DFT results

With LDA, we obtain for the In<sub>Zn</sub> defect (site 2 of 2) in Hf<sub>2</sub>Zn<sub>3</sub>Ga (space group Fmmm, no. 69) (sublattice concentration 1/18) (remark: doubtful: it includes the strain energy of another functional's geometry) a ΔE<sub>sub</sub> of 0.58 eV.

With PBEsol, we obtain for the neutral V<sub>Hg</sub> defect (next to 1 S and 3 Se) in Cd<sub>4</sub>Hg<sub>3</sub>S<sub>6</sub>Se (space group R3m, no. 160) (supercell of 42 atoms) a calculated highest occupied to lowest unoccupied eigenvalue gap of 0.000 eV.